Relaxed structures from a DFT study of Sc on Si's site next to a vacancy of C in SiC (P63mc)

They can include metastable forms and reference structures, such as a clean host or a free molecule. Learned potentials proposed many of the starting structures, and made any amorphous part.

A periodic cell (C199ScSi199, charge -1), relaxed in HSE06:
399
Lattice="15.3638 0 0 -7.6819 13.3055 0 0 0 20.1123" pbc="T T T"
Si 0 0.001 -0.002
Si 6.145 0.001 -0.002
Si 9.219 0.001 0
Si 12.29 0.001 0
Si -1.537 2.662 -0.001
Si 7.682 2.662 -0.001
Si 10.755 2.661 0
Si -3.073 5.32 0.001
Si 9.218 5.32 0.001
Si -1.536 7.982 -0.001
Si 1.536 7.984 0
Si 4.609 7.984 0
Si 7.682 7.982 -0.001
Si 10.755 7.98 0.001
Si -6.146 10.645 -0.001
Si -3.073 10.645 -0.001
Si 0.001 10.645 -0.001
Si 3.073 10.645 0.002
Si 6.144 10.645 -0.001
C -0.001 0.003 1.882
C 3.073 0.006 1.879
C 6.146 0.003 1.882
C 9.219 0.003 1.885
C 12.29 0.003 1.885
C -1.537 2.664 1.884
C 1.534 2.668 1.877
C 4.611 2.668 1.877
C 7.682 2.664 1.884
C 10.755 2.663 1.886
C -3.073 5.323 1.886
C -0.001 5.326 1.883
C 3.073 5.328 1.88
C 6.147 5.326 1.883
C 9.218 5.323 1.886
C -4.609 7.982 1.884
C -1.537 7.984 1.883
C 1.536 7.987 1.886
C 4.609 7.987 1.886
C 7.682 7.984 1.883
C -6.146 10.647 1.882
C -3.072 10.647 1.882
C 0.002 10.647 1.882
C 3.073 10.647 1.888
C 6.144 10.647 1.882
Si 0.001 1.778 2.511
Si 3.073 1.784 2.503
Si 6.145 1.778 2.511
Si 9.218 1.776 2.515
Si 12.292 1.776 2.515
Si -1.536 4.437 2.515
Si 1.536 4.442 2.509
Si 4.609 4.442 2.509
Si 7.681 4.437 2.515
Si 10.755 4.436 2.516
Si -3.072 7.098 2.514
Si 0 7.1 2.515
Si 3.073 7.101 2.515
Si 6.146 7.1 2.515
Si 9.218 7.098 2.514
Si -4.609 9.758 2.508
Si -1.534 9.759 2.509
Si 1.535 9.762 2.518
Si 4.61 9.762 2.518
Si 7.679 9.759 2.509
Si -6.144 12.423 2.51
Si -3.074 12.423 2.51
Si 0 12.42 2.512
Si 3.073 12.421 2.516
Si 6.145 12.42 2.512
C 0.001 1.78 4.4
C 3.073 1.795 4.381
C 6.144 1.78 4.4
C 9.217 1.777 4.406
C 12.292 1.777 4.406
C -1.536 4.439 4.406
C 7.681 4.439 4.406
C 10.755 4.437 4.407
C 1.535 4.45 4.396
C 4.61 4.45 4.396
C -3.072 7.098 4.405
C -0.001 7.104 4.405
C 3.073 7.107 4.406
C 6.146 7.104 4.405
C 9.218 7.098 4.405
C -4.609 9.756 4.392
C -1.533 9.76 4.393
C 1.535 9.765 4.411
C 4.611 9.765 4.411
C 7.678 9.759 4.393
C -6.143 12.426 4.397
C -3.075 12.426 4.397
C 0.001 12.421 4.399
C 3.073 12.423 4.406
C 6.144 12.421 4.399
Si 0 0.001 5.019
Si 3.073 0.024 5.018
Si 6.145 0.001 5.019
Si 9.217 0.003 5.028
Si 12.292 0.003 5.028
Si -1.533 2.663 5.029
Si 1.539 2.676 5.014
Si 4.607 2.676 5.014
Si 7.679 2.663 5.029
Si 10.755 2.662 5.03
Si -3.072 5.324 5.029
Si 0 5.33 5.027
Si 3.073 5.333 5.025
Si 6.146 5.33 5.027
Si 9.217 5.324 5.029
Si -4.609 7.987 5.024
Si -1.538 7.991 5.026
Si 1.535 7.992 5.03
Si 4.611 7.992 5.03
Si 7.683 7.991 5.026
Si -6.144 10.646 5.01
Si -3.074 10.646 5.01
Si -0.007 10.651 5.031
Si 3.073 10.651 5.033
Si 6.152 10.651 5.031
C 9.218 0.002 6.912
C 12.292 0.002 6.912
C 3.073 0.062 6.881
C -1.533 2.663 6.914
C 1.534 2.693 6.888
C 4.611 2.693 6.888
C 7.679 2.663 6.914
C 10.755 2.661 6.915
C -3.072 5.323 6.914
C -0.003 5.335 6.911
C 3.073 5.339 6.909
C 6.149 5.335 6.911
C 9.218 5.323 6.914
C -4.609 7.982 6.91
C -1.542 7.99 6.913
C 1.533 7.995 6.916
C 4.613 7.995 6.916
C 7.687 7.99 6.913
C -3.07 10.634 6.873
C 9.215 10.634 6.873
C -0.014 10.655 6.923
C 3.073 10.653 6.92
C 6.159 10.655 6.923
C -1.533 13.304 6.893
C 7.678 13.304 6.893
Si 1.507 0.927 7.523
Si 4.638 0.927 7.523
Si 7.677 0.884 7.544
Si 10.755 0.885 7.544
Si 13.832 0.884 7.544
Si 9.216 3.547 7.544
Si 12.293 3.547 7.544
Si 0.001 3.561 7.544
Si 3.073 3.561 7.535
Si 6.145 3.561 7.544
Si -1.539 6.218 7.543
Si 1.534 6.22 7.542
Si 4.611 6.22 7.542
Si 7.685 6.218 7.543
Si 10.755 6.208 7.542
Si -3.081 8.883 7.535
Si -0.009 8.88 7.544
Si 3.073 8.879 7.544
Si 6.154 8.88 7.544
Si 9.226 8.882 7.535
Si -1.576 11.536 7.542
Si 1.527 11.536 7.545
Si 4.619 11.536 7.545
Si 7.721 11.536 7.542
Si -4.61 11.556 7.491
C 7.701 0.877 9.436
C 10.755 0.88 9.436
C 13.808 0.877 9.436
C 1.405 0.978 9.359
C 4.741 0.978 9.359
C 9.217 3.542 9.435
C 12.292 3.542 9.435
C -0.01 3.579 9.434
C 3.073 3.565 9.424
C 6.155 3.579 9.434
C -1.546 6.22 9.436
C 1.533 6.223 9.434
C 4.613 6.223 9.434
C 7.692 6.221 9.436
C 10.755 6.19 9.436
C -3.097 8.856 9.433
C -0.016 8.878 9.437
C 3.073 8.876 9.436
C 6.161 8.878 9.437
C 9.243 8.857 9.433
C -1.658 11.537 9.445
C 1.511 11.529 9.439
C 4.635 11.529 9.439
C 7.803 11.537 9.445
Sc -4.609 13.01 9.761
Si 1.533 2.664 10.039
Si 4.613 2.664 10.039
Si 3.073 5.329 10.05
Si 0.01 0.027 10.051
Si 6.135 0.027 10.052
Si 9.22 0 10.059
Si 12.29 0 10.059
Si -1.529 2.658 10.051
Si 7.674 2.658 10.051
Si 10.755 2.655 10.055
Si -0.006 5.335 10.055
Si 6.151 5.335 10.055
Si 9.216 5.313 10.056
Si 12.293 5.313 10.056
Si -1.546 7.988 10.063
Si 1.531 7.993 10.056
Si 4.615 7.993 10.056
Si 7.692 7.988 10.062
Si 10.755 7.951 10.062
Si -6.02 10.576 10.15
Si -0.054 10.647 10.066
Si 3.073 10.645 10.058
Si 6.199 10.647 10.066
Si -3.198 10.575 10.151
C -1.533 2.655 11.941
C 1.539 2.653 11.932
C 4.606 2.653 11.932
C 7.679 2.655 11.941
C 10.755 2.655 11.942
C 0.002 5.32 11.943
C 3.073 5.322 11.938
C 6.144 5.32 11.943
C 9.217 5.314 11.944
C 12.293 5.314 11.944
C -1.537 7.976 11.95
C 1.535 7.984 11.943
C 4.611 7.984 11.943
C 7.682 7.976 11.949
C -0.01 10.642 11.949
C 3.073 10.644 11.943
C 6.156 10.642 11.949
C -7.676 13.298 11.945
C -1.542 13.298 11.946
C 1.536 13.3 11.946
C 4.61 13.3 11.946
C 10.755 7.97 11.953
C -3.065 10.61 12.013
C 9.211 10.61 12.012
C -4.609 13.262 12.005
Si 3.073 1.726 12.539
Si 0.009 1.765 12.565
Si 6.136 1.765 12.565
Si 9.215 1.769 12.569
Si 12.294 1.769 12.569
Si -1.532 4.427 12.568
Si 1.54 4.422 12.562
Si 4.605 4.422 12.562
Si 7.678 4.427 12.568
Si 10.755 4.428 12.57
Si -3.071 7.086 12.578
Si 0.001 7.089 12.572
Si 3.073 7.093 12.567
Si 6.144 7.09 12.572
Si 9.217 7.086 12.578
Si -4.609 9.737 12.622
Si -1.53 9.743 12.599
Si 7.676 9.743 12.598
Si 1.534 9.758 12.569
Si 4.612 9.758 12.569
Si -6.127 12.412 12.586
Si -3.092 12.412 12.586
Si -0.009 12.419 12.573
Si 3.073 12.418 12.573
Si 6.155 12.419 12.573
C 0.002 1.768 14.462
C 3.073 1.771 14.457
C 6.144 1.768 14.462
C 9.218 1.77 14.463
C 12.292 1.77 14.463
C -1.535 4.43 14.462
C 1.537 4.43 14.459
C 4.608 4.43 14.459
C 7.681 4.43 14.462
C 10.755 4.43 14.463
C -3.071 7.089 14.47
C 0.002 7.091 14.465
C 3.073 7.093 14.461
C 6.144 7.091 14.465
C 9.217 7.089 14.47
C -4.609 9.743 14.5
C -1.526 9.744 14.486
C 7.672 9.744 14.486
C 1.537 9.755 14.463
C 4.608 9.755 14.463
C -6.157 12.403 14.486
C -3.061 12.403 14.486
C 0.001 12.413 14.467
C 3.073 12.416 14.465
C 6.144 12.413 14.467
Si -1.532 2.655 15.081
Si 1.543 2.653 15.076
Si 4.603 2.653 15.076
Si 7.678 2.655 15.081
Si 10.755 2.656 15.082
Si 0.003 5.315 15.08
Si 3.073 5.317 15.078
Si 6.142 5.315 15.08
Si 9.217 5.315 15.085
Si 12.293 5.315 15.085
Si -1.533 7.974 15.093
Si 1.537 7.98 15.082
Si 4.608 7.98 15.082
Si 7.678 7.974 15.093
Si 10.755 7.972 15.099
Si -3.066 10.637 15.099
Si 0.003 10.641 15.091
Si 3.073 10.642 15.083
Si 6.142 10.641 15.091
Si 9.212 10.637 15.099
Si -4.609 13.298 15.074
Si -1.537 13.299 15.089
Si 1.535 13.302 15.084
Si 4.61 13.302 15.084
Si 7.682 13.299 15.088
C 1.536 2.659 16.967
C 4.609 2.659 16.967
C 7.682 2.658 16.969
C 10.755 2.658 16.97
C 13.827 2.658 16.969
C 0.001 5.319 16.968
C 3.073 5.32 16.967
C 6.145 5.319 16.968
C 9.218 5.317 16.972
C 12.291 5.317 16.972
C -1.536 7.977 16.978
C 1.537 7.982 16.97
C 4.609 7.982 16.97
C 7.681 7.977 16.978
C 10.755 7.974 16.982
C -3.071 10.638 16.983
C 0.002 10.643 16.976
C 3.073 10.643 16.971
C 6.143 10.643 16.976
C 9.216 10.638 16.983
C -4.609 13.302 16.97
C -1.534 13.304 16.976
C 1.537 13.304 16.971
C 4.609 13.304 16.971
C 7.679 13.304 16.976
Si 1.538 0.885 17.596
Si 4.608 0.885 17.596
Si 7.682 0.885 17.6
Si 10.755 0.885 17.599
Si 13.827 0.885 17.6
Si 0.001 3.545 17.595
Si 3.073 3.545 17.594
Si 6.145 3.545 17.595
Si 9.218 3.544 17.598
Si 12.292 3.544 17.598
Si -1.536 6.204 17.6
Si 1.537 6.207 17.596
Si 4.609 6.207 17.596
Si 7.681 6.204 17.6
Si 10.755 6.202 17.603
Si -3.072 8.865 17.605
Si 0.001 8.868 17.6
Si 3.073 8.869 17.599
Si 6.145 8.868 17.6
Si 9.218 8.865 17.605
Si -4.609 11.53 17.601
Si -1.536 11.53 17.603
Si 1.538 11.531 17.601
Si 4.608 11.531 17.601
Si 7.681 11.53 17.603
C 1.536 0.888 19.488
C 4.61 0.888 19.488
C 7.683 0.888 19.491
C 10.755 0.887 19.491
C 13.826 0.888 19.491
C -0.002 3.549 19.487
C 3.073 3.55 19.486
C 6.147 3.549 19.487
C 9.219 3.547 19.49
C 12.291 3.547 19.49
C -1.537 6.207 19.491
C 1.536 6.21 19.489
C 4.61 6.21 19.488
C 7.683 6.207 19.491
C 10.755 6.205 19.493
C -3.073 8.868 19.495
C 0 8.87 19.492
C 3.073 8.871 19.491
C 6.145 8.87 19.491
C 9.218 8.868 19.495
C -4.609 11.532 19.492
C -1.535 11.532 19.493
C 1.538 11.532 19.492
C 4.608 11.532 19.492
C 7.681 11.532 19.493
Si 3.073 0.002 20.108
Si 1.535 2.663 20.106
Si 4.61 2.663 20.106
Si -0.001 5.322 20.11
Si 3.073 5.323 20.108
Si 6.146 5.322 20.11

A periodic cell (C199ScSi199, charge +1), relaxed in DD-r2SCAN (15.1% exact exchange):
399
Lattice="15.3472 0 0 -7.6736 13.291 0 0 0 20.0951" pbc="T T T"
Si 3.07 0 -0.001
Si 6.138 -0.001 0.001
Si 9.208 0 -0.002
Si 4.604 2.658 -0.001
Si 7.674 2.658 -0.001
Si 6.139 5.317 -0.002
Si 9.208 5.317 -0.001
Si -4.604 7.975 -0.001
Si -1.535 7.975 -0.002
Si 7.673 7.974 -0.002
Si -6.139 10.633 -0.001
Si -3.069 10.634 0.001
Si 0 10.633 -0.002
C -0.001 0 1.886
C 3.067 0.001 1.888
C 6.136 0 1.889
C 9.207 0.001 1.883
C 12.276 0.001 1.883
C 1.534 2.659 1.886
C 4.602 2.658 1.887
C 7.672 2.659 1.884
C 10.741 2.659 1.883
C 13.81 2.66 1.883
C -3.071 5.318 1.883
C -0.002 5.318 1.883
C 3.068 5.318 1.882
C 6.138 5.317 1.882
C 9.207 5.317 1.883
C -4.605 7.975 1.884
C -1.536 7.976 1.883
C 1.534 7.975 1.882
C 4.603 7.975 1.882
C 7.673 7.975 1.882
C -6.14 10.635 1.887
C -3.071 10.636 1.889
C 0 10.633 1.883
C 3.068 10.633 1.882
C 6.137 10.633 1.882
Si -0.004 1.775 2.503
Si 3.069 1.772 2.51
Si 6.139 1.773 2.511
Si 9.206 1.773 2.51
Si 12.274 1.773 2.507
Si -1.538 4.433 2.507
Si 1.533 4.435 2.504
Si 4.604 4.433 2.507
Si 7.673 4.431 2.51
Si 10.741 4.432 2.51
Si -3.071 7.09 2.51
Si -0.001 7.091 2.508
Si 3.068 7.091 2.508
Si 6.138 7.089 2.509
Si 9.207 7.089 2.51
Si -4.605 9.746 2.511
Si -1.534 9.748 2.51
Si 1.534 9.747 2.509
Si 4.602 9.747 2.508
Si 7.671 9.746 2.507
Si -6.139 12.406 2.51
Si -3.074 12.408 2.516
Si -0.001 12.404 2.51
Si 3.066 12.405 2.508
Si 6.135 12.404 2.504
C -0.006 1.776 4.399
C 3.065 1.773 4.413
C 6.137 1.773 4.401
C 9.206 1.772 4.402
C 12.273 1.773 4.4
C -1.538 4.434 4.4
C 1.532 4.437 4.4
C 4.602 4.434 4.397
C 7.672 4.431 4.402
C 10.741 4.432 4.401
C -3.071 7.091 4.402
C -0.001 7.092 4.4
C 3.068 7.09 4.401
C 6.137 7.09 4.4
C 9.207 7.09 4.402
C -4.606 9.748 4.401
C -1.535 9.748 4.399
C 1.534 9.747 4.401
C 4.602 9.747 4.401
C 7.67 9.746 4.397
C -6.142 12.408 4.413
C -3.078 12.41 4.421
C -0.001 12.404 4.399
C 3.066 12.404 4.4
C 6.132 12.404 4.4
Si 3.061 0.005 5.032
Si 6.143 0.001 5.022
Si 9.205 0 5.02
Si 12.269 0.001 5.015
Si 15.335 0.001 4.994
Si 1.528 2.668 4.994
Si 4.609 2.666 5.016
Si 7.672 2.66 5.023
Si 10.738 2.66 5.02
Si 13.802 2.664 5.012
Si -0.005 5.324 5.015
Si 3.071 5.321 5.017
Si 6.139 5.319 5.019
Si 9.206 5.318 5.022
Si 12.273 5.32 5.02
Si -4.606 7.975 5.023
Si -1.536 7.977 5.02
Si 1.534 7.977 5.02
Si 4.604 7.975 5.019
Si 7.672 7.973 5.019
Si -3.068 10.629 5.022
Si -0.001 10.633 5.022
Si 3.067 10.633 5.02
Si 6.136 10.629 5.017
Si 9.204 10.625 5.016
C 12.269 0 6.902
C 15.321 0.001 6.904
C 1.521 2.681 6.904
C 4.605 2.67 6.894
C 7.671 2.658 6.909
C 10.739 2.659 6.906
C 13.803 2.664 6.902
C -3.072 5.32 6.906
C -0.004 5.324 6.902
C 3.067 5.318 6.905
C 6.138 5.32 6.904
C 9.206 5.318 6.907
C -4.605 7.977 6.909
C -1.534 7.976 6.905
C 1.535 7.975 6.906
C 4.603 7.975 6.906
C 7.671 7.973 6.904
C -3.062 10.629 6.897
C 0.001 10.632 6.906
C 3.069 10.633 6.906
C 6.137 10.634 6.905
C 9.199 10.626 6.894
C -1.528 13.287 6.897
C 1.534 13.29 6.905
C 3.056 0.008 6.998
Si 1.483 0.916 7.398
Si 4.655 0.914 7.55
Si 7.678 0.885 7.541
Si 10.735 0.888 7.532
Si 13.784 0.897 7.519
Si 9.205 3.546 7.536
Si -0.024 3.564 7.519
Si 3.08 3.55 7.518
Si 6.144 3.553 7.538
Si 12.265 3.552 7.532
Si -1.54 6.209 7.532
Si 1.534 6.207 7.531
Si 4.607 6.204 7.531
Si 7.673 6.203 7.535
Si 10.739 6.205 7.536
Si -3.066 8.857 7.541
Si 0 8.862 7.536
Si 3.069 8.861 7.534
Si 6.139 8.858 7.531
Si 9.203 8.852 7.538
Si -4.603 11.461 7.55
Si -1.533 11.518 7.538
Si 1.534 11.518 7.536
Si 4.6 11.518 7.531
Si 7.674 11.507 7.518
C 7.703 0.883 9.429
C 10.749 0.889 9.423
C 13.797 0.904 9.411
C 4.744 0.959 9.381
C -0.023 3.549 9.411
C 3.07 3.513 9.413
C 9.21 3.546 9.425
C 12.271 3.548 9.424
C 6.154 3.57 9.427
C -1.534 6.196 9.423
C 1.536 6.197 9.424
C 4.605 6.198 9.423
C 7.674 6.202 9.425
C 10.743 6.2 9.425
C -3.051 8.837 9.429
C 9.194 8.835 9.427
C 0.005 8.856 9.426
C 3.072 8.859 9.425
C 6.144 8.863 9.423
C -4.598 11.361 9.381
C -1.528 11.515 9.425
C 1.541 11.517 9.426
C 4.609 11.521 9.424
C 7.701 11.534 9.413
Sc 2.882 0.108 9.884
Si 6.158 0.002 10.048
Si 7.68 2.656 10.048
Si 10.738 2.66 10.049
Si 9.208 5.316 10.048
Si 12.273 5.32 10.049
Si -4.599 7.97 10.048
Si 1.537 7.977 10.049
Si -3.061 10.616 10.048
Si 0.003 10.631 10.048
Si 3.068 10.63 10.049
Si 4.649 2.657 10.054
Si 13.788 2.672 10.055
Si 1.5 2.778 10.068
Si -0.006 5.337 10.051
Si 3.069 5.327 10.054
Si 6.149 5.323 10.052
Si -1.527 7.968 10.051
Si 4.601 7.976 10.05
Si 7.673 7.963 10.052
Si -6.116 10.595 10.054
Si 6.13 10.628 10.054
Si 1.544 13.288 10.051
Si 4.583 13.286 10.051
Si 7.552 13.262 10.068
C 0.02 0.011 11.918
C 12.282 0 11.929
C 1.535 2.636 11.918
C -1.537 2.659 11.93
C 4.61 2.659 11.935
C 7.676 2.658 11.932
C 10.743 2.658 11.931
C -3.069 5.316 11.931
C 0.002 5.313 11.929
C 3.072 5.311 11.929
C 6.141 5.318 11.934
C 9.209 5.316 11.931
C -4.602 7.973 11.932
C -1.53 7.971 11.933
C 1.538 7.972 11.931
C 4.607 7.973 11.931
C 7.673 7.972 11.934
C -6.137 10.628 11.935
C -3.064 10.628 11.933
C 0.004 10.63 11.932
C 3.074 10.631 11.931
C 6.145 10.633 11.929
C -1.528 13.289 11.933
C 1.541 13.289 11.933
C 3.071 -0.001 12.029
Si -0.008 1.777 12.567
Si 3.09 1.75 12.579
Si 6.144 1.766 12.564
Si 9.208 1.77 12.562
Si 12.272 1.774 12.564
Si -1.539 4.434 12.564
Si 1.538 4.441 12.562
Si 4.613 4.427 12.565
Si 7.676 4.429 12.562
Si 10.742 4.431 12.562
Si -3.068 7.09 12.562
Si 0.002 7.092 12.565
Si 3.072 7.09 12.563
Si 6.142 7.087 12.566
Si 9.211 7.088 12.562
Si -4.596 9.745 12.564
Si -1.533 9.747 12.562
Si 1.536 9.746 12.562
Si 4.604 9.744 12.563
Si 7.681 9.741 12.565
Si -6.11 12.398 12.579
Si -3.073 12.407 12.559
Si 0.001 12.404 12.562
Si 3.068 12.402 12.565
Si 6.131 12.397 12.562
C 0.003 1.771 14.448
C 12.279 1.772 14.45
C -1.534 4.429 14.45
C 1.536 4.426 14.445
C 3.071 7.086 14.449
C 4.607 9.746 14.449
C 6.143 12.407 14.445
C 3.071 1.784 14.465
C 6.14 1.77 14.453
C 9.21 1.771 14.451
C 4.607 4.431 14.452
C 7.675 4.429 14.451
C 10.744 4.43 14.45
C -3.068 7.088 14.451
C 0.003 7.086 14.451
C 6.14 7.088 14.453
C 9.21 7.088 14.451
C -4.602 9.747 14.453
C -1.531 9.744 14.452
C 1.538 9.745 14.45
C 7.675 9.744 14.452
C -6.149 12.398 14.465
C -3.058 12.398 14.46
C 0.005 12.403 14.452
C 3.073 12.404 14.451
Si 9.209 -0.001 15.073
Si 12.278 0.001 15.072
Si -1.535 2.658 15.074
Si 1.539 2.657 15.079
Si 4.608 2.66 15.079
Si 7.674 2.657 15.073
Si 10.742 2.659 15.073
Si -3.07 5.317 15.073
Si -0.001 5.316 15.072
Si 3.074 5.315 15.072
Si 6.142 5.316 15.074
Si 9.209 5.316 15.073
Si -4.603 7.975 15.073
Si -1.534 7.975 15.073
Si 1.537 7.974 15.073
Si 4.607 7.973 15.073
Si 7.676 7.972 15.074
Si -3.065 10.633 15.076
Si 0.002 10.632 15.073
Si 3.071 10.632 15.073
Si 6.142 10.63 15.072
Si 9.209 10.629 15.079
Si -7.671 13.288 15.079
Si -4.599 13.288 15.066
Si -1.532 13.287 15.076
C -0.001 0.001 16.959
C 3.07 -0.001 16.955
C 6.142 0 16.96
C 9.21 0 16.956
C 12.28 0 16.954
C -1.534 2.658 16.955
C 1.533 2.658 16.959
C 4.607 2.659 16.96
C 7.675 2.658 16.957
C 10.744 2.658 16.955
C -3.069 5.316 16.955
C 0.001 5.315 16.954
C 3.069 5.315 16.954
C 6.14 5.316 16.957
C 9.209 5.316 16.956
C -4.603 7.974 16.957
C -1.534 7.974 16.956
C 1.536 7.974 16.955
C 4.605 7.974 16.955
C 7.675 7.974 16.957
C -6.138 10.631 16.96
C -3.068 10.631 16.96
C 0.001 10.632 16.956
C 3.071 10.632 16.955
C 6.14 10.634 16.954
Si 1.537 0.885 17.584
Si 4.605 0.885 17.585
Si 7.674 0.886 17.586
Si 10.743 0.886 17.583
Si 13.813 0.886 17.585
Si 0 3.544 17.585
Si 3.071 3.543 17.585
Si 6.141 3.544 17.586
Si 9.208 3.544 17.584
Si 12.277 3.545 17.583
Si -1.535 6.203 17.583
Si 1.535 6.202 17.583
Si 4.605 6.202 17.583
Si 7.675 6.202 17.584
Si 10.743 6.202 17.584
Si -3.069 8.86 17.586
Si 0 8.861 17.584
Si 3.07 8.86 17.583
Si 6.14 8.86 17.583
Si 9.21 8.86 17.586
Si -4.602 11.519 17.585
Si -1.534 11.519 17.585
Si 1.535 11.519 17.584
Si 4.604 11.519 17.583
Si 7.675 11.518 17.585
C 1.535 0.886 19.476
C 4.604 0.886 19.476
C 7.673 0.886 19.477
C 10.743 0.886 19.473
C 13.812 0.887 19.475
C -0.001 3.545 19.475
C 3.069 3.545 19.475
C 6.139 3.544 19.476
C 9.208 3.545 19.474
C 12.277 3.545 19.473
C -1.535 6.203 19.473
C 1.534 6.203 19.473
C 4.604 6.202 19.473
C 7.674 6.203 19.474
C 10.743 6.203 19.474
C -3.07 8.861 19.477
C 0 8.861 19.473
C 3.069 8.861 19.473
C 6.139 8.861 19.473
C 9.208 8.861 19.476
C -4.604 11.52 19.476
C -1.535 11.519 19.476
C 1.535 11.519 19.473
C 4.604 11.519 19.473
C 7.673 11.519 19.475
Si 0 0 20.093
Si 12.276 0 20.092
Si -1.537 2.659 20.092
Si 1.535 2.659 20.093
Si 10.742 2.659 20.093
Si -3.07 5.317 20.093
Si -0.001 5.318 20.092
Si 3.069 5.318 20.092
Si 1.534 7.975 20.092
Si 4.604 7.975 20.092
Si 3.069 10.633 20.092
Si 6.138 10.633 20.092
